We ran r2SCAN on a (11-20) slab of trigonal AsO6PbV in P312, No. 149 (10.0 Å thick film) and found that its surface formation energy is 0.36 J/m².

When a (010) slab of monoclinic BC2CsF8 in P21/m, No. 11 (7.5 Å thick film) is calculated with r2SCAN, the surface formation energy is 0.09 J/m².